MS1 run on ScVB4, (11-20) film, about 8 Å thick, with Lu for the outermost Sc finished: work function = 4.14 eV
PBEsol run on Zr3RuFe2 (101) surface [P4/mmm], 12.0 Å film finished: work function = 3.76 eV
r²SCAN run on ScZnIn (10-10) surface [P-62m], 19.7 Å film finished: work function = 3.99 eV
PBEsol run on Ta8Nb (110) surface [I4/mmm], 20.9 Å film finished: work function = 4.84 eV
vdW-DF-cx run on Sc2Ni6Si, thin film exposing the (100) face, about 8 Å thick (on the ordered crystal's own axes) finished: work function = 3.61 eV
PBEsol run on TiPdAu2 (100) surface [Pmmn], 9.4 Å film finished: work function = 4.93 eV
r²SCAN run on LaAgPb, thin film exposing the (11-20) face, about 7 Å thick finished: work function = 3.78 eV
LDA run on rock-salt ZrN [Fm-3m], (001) surface, 20.5 Å film finished: work function = 2.63 eV; vs experiment: ZrN (Fm-3m): work function 3.9 eV